Computed values

Calculations on a BaCoMnGe2(0 1 0) slab [Fdd2] (t_film = 5.3 Å) with PW91 yield a vacuum work function of 2.82 eV. With DFT-PBE, we obtain for a TiRuAgAl(1 1 0) slab [F-43m] (t_film = 4.4 Å) a ⟨dNN⟩ of 2.514 Å, a slab thickness between the outermost nuclei of 2.857 Å and a separation of the closest pair of atoms of 2.356 Å. Calculations on Ba2BiPbO6 [C2/m] with DFT (r2SCAN) yield a formation enthalpy of -1.96 eV/atom. With MS2, we obtain for CaGa2As2 [R-3m] (remark: doubtful: it includes the strain energy of another functional's geometry) a formation enthalpy of -0.64 eV/atom. Calculations on an ordered Si0.5Ge0.25Sn0.25(11-20) slab [P3m1] (H-passivated thin film, t = 4.0 Å) with DFT (r2SCAN) yield an electron affinity χ of 2.74 eV. With DFT (r2SCAN), we obtain for an Al3PAs2(1 0 0) slab [I-4m2] (t_film = 9.9 Å) an E_vac − E_VBM of 5.69 eV. With DFT (LDA), we obtain for a two-dimensional structure of tetragonal SnO (1L) an E_vac − E_VBM of 5.64 eV. Experimentally, SnO (P4/nmm) has an ionisation energy of 4.65 eV (film, p-type, measured in air, photoelectron spectroscopy in air). With DFT-PBEsol, we obtain for a NaCl-type RbBr(1 1 0) slab (t_film = 14.5 Å) a ⟨dNN⟩ of 3.359 Å, a slab thickness between the outermost nuclei of 12.02 Å and a separation of the closest pair of atoms of 3.323 Å.